DFT results

r2SCAN gives KP3O8 in P-3, No. 147 a shear modulus of 43 GPa and a Young's modulus of 98 GPa.
r2SCAN predicts that PdAl2 in Fm-3m has a shear modulus of 38 GPa and a Young's modulus of 103 GPa.
PBEsol gives intermetallic HfVGa in I4/mmm, No. 139 a shear modulus of 72 GPa and a Young's modulus of 187 GPa.
PBEsol gives Tb16WP15 (terbium tungsten phosphide) in Im-3m, No. 229 a shear modulus of 55 GPa and a Young's modulus of 138 GPa.